Simulation summary

Calculations on ZrPtAl (P-62m) with r²SCAN (remark: doubtful: it relaxed to a cell whose proportions differ from the given one's by over 8%) yield a softest optical mode frequency at q = 0 (negative if unstable) of 89.48 cm^-1.